First-principles data

monoclinic LaBiOS$_{2}$, (001) facet by r²SCAN+D4 => ionisation energy 5.36 eV
NH$_{4}$InSeS (I2$_{1}$2$_{1}$2$_{1}$, orthorhombic) by r²SCAN+rVV10 => calculated direct gap E$_{g}$^dir 2.11 eV
SrNb$_{8}$O$_{14}$ (Pbam, orthorhombic) by DD-r²SCANH with spin-orbit coupling => calculated energy band gap 0.87 eV
Na$_{3}$O(OH) (Pnma, orthorhombic), compare: mixture by BEEF-vdW against the same mixture relaxed again => formation energy from competing phases (BEEF-vdW) 26 meV per atom
Cd$_{2}$ZnSe$_{2}$S (Cmc2$_{1}$, orthorhombic) by HSE06+D3 => formation enthalpy -0.76 eV/atom
Cu$_{2}$MgGeTe$_{4}$ (I$\bar{4}$, tetragonal) by r2SCAN => V/N 28.5 Å³/atom
Sc$_{3}$Se$_{4}$ (Cmmm, orthorhombic) by r2SCAN => ρ 4.70 g/cc, formation energy with respect to competing phases -9 meV per atom, energy of cohesion 5.13 eV/atom, N(E$_{F}$) 0.29 per eV per atom
Ca5Cu6PbP6 (P-31m) by r2SCAN => ρ 4.82 g/cc, formation energy with respect to competing phases 19 meV per atom, energy of cohesion 4.00 eV/atom, N(E$_{F}$) 0.15 per eV per atom
LuScMg4Rh4 (Cmmm) by r2SCAN => magnetic moment 0.00 μ_B/atom
Mn$_{2}$FeNiB$_{4}$ (P$\bar{1}$, triclinic) by r2SCAN => largest atomic magnetic moment 2.21 μ_B, J$_{s}$ 0.00 T, abs((N_↑ − N_↓)/(N_↑ + N_↓)) at E$_{F}$ 0.00 %, magnetic energy difference ΔE = E$_{other}$ − E$_{FM}$ (lowest-energy other order) -17.1 meV per magnetic atom
Nb2FeAl3 (Cmcm) by r2SCAN => v$_{F}$ (rms) 2.97 10⁵ m/s, ħω_p,a 2.51 eV, Drude plasma frequency for E ∥ b 2.95 eV, c-axis plasma frequency 2.85 eV
CuScHf3Ge4Se12 (P21) by r²SCAN+D4 => energy of exfoliation 26.7 meV/Å^2, exfoliation energy E$_{exf}$ (dispersion term omitted) 11.9 meV/Å^2
Gd$_{4}$Au$_{2}$O$_{9}$ (Pbcn, orthorhombic) by r2SCAN => largest atomic magnetic moment 6.86 μ_B, J$_{s}$ 0.00 T, magnetic energy difference ΔE = E$_{other}$ − E$_{FM}$ (lowest-energy other order) -2 meV per magnetic atom
ErPt$_{4}$In (F$\bar{4}$3m, cubic) by r2SCAN => bulk elastic modulus 183 GPa
LiAlC (R$\bar{3}$m, rhombohedral) by r²SCAN+rVV10 => V/N 12.4 Å³/atom
PtTi$_{2}$O$_{6}$ (P4$_{2}$/mnm, tetragonal) by r²SCAN+U => shear modulus G 99 GPa, E-modulus 262 GPa
monoclinic K2ZnB2O5 (C2/c, monoclinic) by HSE06 => calculated direct gap E$_{g}$^dir 5.49 eV
Mg$_{3}$Si$_{2}$Se$_{6}$ (P$\bar{3}$1c, trigonal) by HSE06 => calculated direct gap E$_{g}$^dir 3.43 eV, calculated band-gap energy (incl. SOC) 3.18 eV
Ni$_{2}$Pt$_{3}$ (P4/m, tetragonal) by r2SCAN => V/N 13.6 Å³/atom
CrMoO$_{4}$ (I4$_{1}$md, tetragonal) by r²SCAN+U => oxygen evolution overpotential η 0.32 V, reaction free energy of the OH* → O* step 1.55 eV, OH adsorption free energy 0.72 eV, absolute difference between 1.6 eV and the free energy change of the OH-to-O step 0.05 eV
SiTe2 (Ibam) by a fit to the RPA's screening (on r²SCAN's bands) => range-separation parameter 1.13 Å⁻¹
Ba$_{11}$Ir$_{4}$O$_{24}$ (I4$_{1}$/a, tetragonal) by HSE06 => calculated energy band gap 0.94 eV
Zr$_{2}$Fe$_{3}$Ni (P1, triclinic), (1$\bar{1}$1) facet by r2SCAN => surface energy σ 2.36 J m⁻²
Sr2GaTaO6 (I4/m), Na on Sr's site by the study of a defect (r²SCAN, against HSE06's band edges, with one trapped carrier's self-interaction removed) => mid-gap defect formation energy in the most favourable chemical-potential limit -0.34 eV